Within harmonic transition-state theory on RPBE//rev-vdW-DF2, MoHBr3* dissociation to MoBr3* + H* at the (110) surface of molybdenum (remark: the path may rise further; only an estimate, as no saddle converged; a reactant or product has no intact minimum; further bonds break past the saddle) is found to have a log10 of the forward rate constant in s⁻¹ at 200 °C of 11.8, a log10 of the forward rate constant in s⁻¹ at 300 °C of 11.9 and a log10 of the forward rate constant in s⁻¹ at 400 °C of 11.9. Within optB88-vdW//r2SCAN+rVV10, the reaction O-H* + MoCl5 → O-MoCl4* + HCl at a full inhibitor layer of butanethiol (bound by BuSH + OH* → C4H9S* + H2O; 2.7 per nm²) on amorphous TiO2 with 4.1 OH per nm² (1.46 nm² cell) (remark: not checked against measurements; one patch of a glass that a learned potential made; other bonds change too) is found to have an overall reaction energy, separated reactants to separated products of 0.02 eV. Within rev-vdW-DF2//r2SCAN+rVV10, trisilylamine adsorbed on Si(111), with one CH3 on each top Si atom (non-dissociative adsorption, θ = 0.87 nm⁻²) (remark: not checked against measurements) is found to have an E_ads (negative for stable adsorption) of -0.37 eV. BMe3 adsorbed on α-cristobalite SiO2(101) with 2.4 OSiMe3 and 2.4 OH per nm² (non-dissociative adsorption, θ = 0.61 nm⁻²) was studied in HSE06-D3//r2SCAN+rVV10 (remark: not checked against measurements; one of several forms of this termination), where its E_ads (negative for stable adsorption) equals -0.45 eV. The reaction C5H14NSi* + H2O → SiMe3(NMe2) + OH* at a full inhibitor layer of (dimethylamino)trimethylsilane (bound by SiMe3(NMe2) → SiC5H14N* + ½ H2; 2.0 per nm²) on W(110) (clean surface) (in-plane cell area 1.48 nm²) was studied in r2SCAN+rVV10, where its dTS(H–C) of the bond formed in the reaction equals 1.42 Å, its dTS(O–H) of the bond cleaved in the reaction equals 1.21 Å, its C-W interatomic distance at the TS geometry (shorter of two bonds broken in the reaction) equals 2.40 Å, its longer of the two scissile C–W bond lengths in the TS geometry equals 3.69 Å, its dTS(N–W) of the bond cleaved in the reaction equals 2.46 Å and its lower bound on the magnitude of the imaginary vibrational frequency at the transition state equals 1168 cm⁻¹. an adsorbate layer of C6H6 on Al3Ti(110) with Al termination (slab cell with a surface area of 1.87 nm²) was studied in rev-vdW-DF2 (remark: a forced packing, past saturation), where its Φ at 3.2 adsorbates per nm² equals 4.25 eV. InGaZnO4 (R3m) with Zr on 25% of the In sites (3.1×10²¹ cm⁻³) (crystal with Ga and Zn in separate layers, periodic array of neutral dopants, at the undoped r2SCAN lattice, no spin-orbit coupling) was studied in r²SCAN (remark: the same calculation in HSE06 missed its lab check), where its calculated energy gap change of the dopant-free host with an equal number of excess electrons in a homogeneous neutralizing background equals -0.003 eV, its optical band gap widening (undoped host, same electron concentration, jellium background) equals 1.999 eV, its optical mass of the pristine host at the same free-electron density with compensating jellium equals 0.656 m_0 and its unscreened ωp of the jellium-compensated pristine host at equal electron concentration equals 2.54 eV. Within r²SCAN, an O atom (bonded to 1 In and 3 Ga; to 1 In and 2 Ga without the defect; 2.40 Å from the defect) at interstitial H (charge -1; as H on metal; nearest metals Ga at 1.7 Å, Zn at 1.8 Å, Ga at 2.5 Å, In at 2.9 Å and In at 3.2 Å) in melt-quenched amorphous InGaZnO4 (quench rate 3 K/ps) (remark: not checked against measurements; a learned potential made the glass; usually not the lowest form at this charge; without the cell's charged background, about 0.2 eV higher per unit of positive charge; with the core hole its sign may differ) is found to have an initial-state chemical shift of the O 1s binding energy from its mean in the defect-free film of 0.26 eV and an O 1s binding energy shift in the initial-state approximation, relative to the same atom without the defect of 0.05 eV. Within HISS, non-defect O atom near the interface of a-InGaZn4O7 with an a-HfO2 overlayer (5.4 Å into the amorphous HfO2 from interface 1, total charge +1, reaction: O-H → H on another O, sought towards the channel's middle) (remark: one path at one site in one model; not checked against measurements) is found to have a reverse barrier of 0.83 eV. Within r2SCAN+rVV10, octafluorocyclobutane adsorbed on hydroxylated monoclinic ZrO2(-111), with 4.5 bridging OH per nm² (coverage 0.75 per nm², intact) is found to have a closest bonding distance of adsorbate F to surface Zr of 2.64 Å and a largest change in C-F bond length on adsorption of 0.021 Å. Within rev-vdW-DF2//r2SCAN+rVV10, the reaction HfI4 → HfI3* + I* at a full inhibitor layer of butanal (bound by butanal → C4H7O* + ½ H2; 3.8 per nm²) on bare Ru(0001) (1.57 nm² cell) (remark: not checked against measurements; the inhibitors move aside, over an unknown barrier) is found to have a reaction energy to the adsorbed products, relative to the separated reactants of -2.19 eV. Within HSE06 (partly with r2SCAN force constants) + T-matrix and Boltzmann transport, an As_{O} center in β-Ga2O3 (threefold-coordinated O site with two tetrahedral Ga neighbors, -1 charge state, As displaced off-site, free-carrier scattering neglected, defect concentration 1×10²⁰ cm⁻³) (remark: the same calculation in r2SCAN missed its lab check on dopants that give free carriers) is found to have an average phonon-defect scattering rate at 1.5 THz due to the mass difference only of 0.31 ns⁻¹, an average phonon-defect scattering rate at 2 THz due to the mass difference only of 1.4 ns⁻¹, an average phonon-defect scattering rate at 3 THz due to the mass difference only of 10 ns⁻¹, an average phonon-defect scattering rate at 4 THz due to the mass difference only of 21 ns⁻¹ and an average phonon-defect scattering rate at 6 THz due to the mass difference only of 11 ns⁻¹. Within ωB97M-V//ωB97X-D3(BJ), gaseous ZnEt(NEt2) (name: (diethylamido)(ethyl)zinc) is found to have a ΔE for cation relaxation from the neutral equilibrium structure of -0.19 eV. Within r2SCAN ΔSCF on r2SCAN+rVV10 geometries, a C atom (bonded to 3 H and N; one of 2 alike) of intact adsorbed 1,3-dimethylimidazol-2-ylidene on hydroxylated m-HfO2(-111) slab with 2.3 singly coordinated and 2.3 bridge-bonded OH groups per nm² of surface (coverage 0.76 × 10¹⁴ cm⁻²) (remark: not checked against measurements) is found to have a core-level C 1s binding-energy shift (relative to C bonded to 3 H and N in gaseous IMe) of -0.29 eV, an initial-state part of the C 1s shift (relative to C bonded to 3 H and N in gaseous IMe) of 0.96 eV and a final-state (screening) part of the C 1s shift (relative to C bonded to 3 H and N in gaseous IMe) of -1.25 eV. AB-type thermal ALD of Rh on Rh(111) (A = [RhCl(CO)2]2, B = Al(CH3)3) (doses: 10 Pa for 2 s then 100 Pa for 10 s, with 5 s purges) was studied in a mean-field microkinetic model on r2SCAN+rVV10//rev-vdW-DF2 (worse than guessing on published processes) (remark: this model missed its lab check; the model has no sink for the precursor's carbon, so any that stays limits growth; the slab's lower magnetic state isn't used; no growth of Rh, with solid C favoured; that may be false, as this functional puts deposition too far uphill; not yet steady), where its net number of Rh atoms deposited per unit area per cycle at 400 °C equals 0.00 atoms/nm². Within HSE06 on r2SCAN+rVV10 geometries, Pca2_1 ZrO2:(Y,Ti) with 12.5% Y and 6.25% Ti on the cation sublattice and 3.12% charge-compensating V_O on the O sublattice (zero stress, single Zr26Y4Ti2O62 SQS, homogeneous polarization switching via Pbcm, O ions crossing the cation planes) (remark: the polar phase is strongly distorted) is found to have a calculated VBM–CBM gap (at the transition state) of 4.71 eV. Within DD-RSH-CAM, a W_{Ti} center in cubic perovskite SrTiO3 (remark: spin-orbit coupling matters here, and is left out; less sure for a partly filled d or f shell; a charge may not be stable) is found to have a transition level ε(2+/+) measured from the VBM of 3.86 eV, a transition level ε(2+/+) measured down from the CBM of 0.41 eV, a transition level ε(+/0) measured from the VBM of 3.93 eV and a transition level ε(+/0) measured down from the CBM of 0.34 eV. Si–N bond cleavage in Si(NH2)3-NHSiH3 (a silicon nitride cluster model) by HF2⁻ with NH4⁺ in aqueous solution (3 extra explicit H2O, [preassociated etchant] = 1 M, associative mechanism) was studied in ωB97M-V/SMD//B3LYP-D4 (remark: this method missed its lab check; probably overstates the barrier, as another protonated group would leave first; ωB97M-V's Si-N barriers are far below those from measured etch rates), where its activation free energy at 25 °C (largest rise from the reactants or any earlier minimum, on or off the pathway) equals 42.7 kJ/mol and its log10 of the reaction rate per bond in 1/s from the Eyring equation at 25 °C with the preassociated etchant complex at 1 M equals 5.3. Within r2SCAN-D4//ωB97X-D3(BJ), the gas-phase dissociative electron attachment e⁻ + CF3CH2CH3 → CF3CH2 + CH3⁻ (parent molecule: 1,1,1-trifluoropropane) (remark: not checked against measurements) is found to have a 0 K thermochemical threshold energy of 3.73 eV. an As dangling bond (backed by one Al, one Ga and one In) with added Cl near the interface of Al2O3 on As-terminated In0.5Ga0.5As(001) (within In0.5Ga0.5As at 0.8 Å from interface 2, formed by Al2O3 and the lower In0.5Ga0.5As(001) surface terminated by arsenic) was studied in HSE06 (remark: one site in one model), where its total spin moment in charge state 0 equals 0.00 μ_B, its minimum bond length at the Cl atom (Cl–As bond), charge state 0 equals 2.267 Å and its IAO partial charge on Cl (charge state 0) equals -0.18 e. A free-standing 0.58 nm diameter [110] nanowire of WSi2 (I4/mmm) (9 atoms per repeat, as W3Si6) was studied in PBEsol on rescaled r2SCAN geometries (remark: not checked against measurements; partly reconstructed from the ideal cut), where its energy per atom relative to the bulk crystal at 0 K equals 1.394 eV/atom and its energy relative to bulk, normalised to the nominal surface area (T = 0 K) equals 2.42 J m⁻². Within a mean-field microkinetic model on RPBE//rev-vdW-DF2 (worse than guessing on published processes), thermal atomic layer deposition of Co on Co(0001) using Co(CO)3(NO), NH3 and H2, pulsed in that order (doses: 10 Pa for 2 s then 100 Pa for 10 s then 100 Pa for 10 s, with 5 s purges) (remark: this model missed its lab check; the model has no sink for the precursor's carbon, so any that stays limits growth; self-limited growth) is found to have a net number of Co atoms deposited per unit area per cycle at 200 °C of 3.1 atoms/nm², a net number of Co atoms deposited per unit area per cycle at 300 °C of 20 atoms/nm² and a net number of Co atoms deposited per unit area per cycle at 400 °C of 7.2 atoms/nm². Within rev-vdW-DF2, O_Si in IrSi(011) (Si termination, depth 2.7 Å) (lattice constants ordered b < a < c, oxygen displaced from the site upon relaxation) is found to have a height h of O above the top atoms of the bare surface of -3.19 Å, a deviation of the oxygen atom from the regular lattice position of 0.98 Å, a nearest O–Si separation of 1.76 Å, a nearest O–Ir separation of 2.16 Å, a Bader effective charge of O of -1.15 e and a maximum atomic displacement d_max in the host of 0.51 Å. Cleavage fracture on a (111) plane decorated with Mo_Cu substitutional defects in Cu (Fm-3m, cubic) (1 Mo per 4 primitive in-plane unit cells (planar density 4.52 × 10¹⁴ cm⁻²), electrically neutral cell, fracture plane between layers initially 2.06 Å apart) was studied in r2SCAN+rVV10 on r2SCAN geometries (remark: not checked against measurements), where its change in unrelaxed cleavage energy per Mo atom with respect to the pristine crystal equals 0.10 eV, its critical stress σc for rigid cleavage, estimated at the r²SCAN peak-stress opening equals 24.7 GPa and its relative shift of the maximum traction from the pure-crystal value, estimated at the opening of maximum traction in r2SCAN equals 2.6 %. Within ωB97M-V//PBE0-D3(BJ), gaseous TiCl3 is found to have a spin multiplicity 2S+1 of the electronic ground state of 2. Within CCSD(T)//ωB97X-D3(BJ), the gas-phase dissociative electron attachment e⁻ + Nb(NH2)2 → Nb(NH2)⁻ + NH2 (remark: not checked against measurements) is found to have a 0 K thermochemical threshold energy of 3.35 eV. Within optB88-vdW//rev-vdW-DF2, H loss from SiHN(C(CH3)(NCH3))(CH3)* to give SiN(C(CH3)(NCH3))(CH3)* + H* on the Co/Si-terminated (100) facet of CoSi (remark: not checked against measurements) is found to have a reaction energy with each species adsorbed separately of 0.26 eV. Within B3LYP-D4/C-PCM, the third transition state (TS3) in the mechanism by which HF breaks the Ge–O bond of Ge(OH)2F-OGe(OH)3 (a cluster representing GeO2) in water (3 further explicit waters, etchant at 1 mol/L, associative path; at this point: Ge-O forms) is found to have a distance between the central Ge and the leaving O of 1.800 Å, a modulus of the imaginary frequency ωi of 84 cm⁻¹, a forming Ge–O bond distance of 2.718 Å and an angle between the incoming and leaving groups at the reaction center of 75 °. Within PBE0-D3(BJ), gaseous BiBr3 is found to have a permanent dipole moment of 3.21 D, an orbital energy of the HOMO of -8.25 eV, a calculated HOMO–LUMO gap of 5.63 eV, an E_ZPVE of 5.3 kJ/mol, a S° at T = 298 K of 376 J/(mol K) and a harmonic frequency of the mode with the highest IR intensity of 220 cm⁻¹. Cl⁻ formation from gaseous SCl3 by electron-induced ion-pair dissociation, leaving SCl2⁺ was studied in B2GP-PLYP-D3(BJ)//ωB97X-D3(BJ) (remark: not checked against measurements), where its 0 K thermochemical threshold energy equals 6.57 eV. Within r²SCAN, interstitial Cu in amorphous As2Se3 (defect charge -1, energetically preferred site of each cell, arithmetic mean over cells) (remark: this method missed its lab check; a learned potential made the glass; the guest binds to a flaw of the glass in some cells) is found to have a shortest Cu–X distance (X = any atom) of 2.34 Å. I adsorbed on clean Al(110), coverage 6.7 nm⁻² (0.90 nm² slab cell) was studied in r2SCAN+rVV10, where its N_broken (back bonds, per cell) equals 0.0.